r2SCAN predicts that GaAl3N4 (space group Pm) has a magnetic moment of 0.00 μB per atom.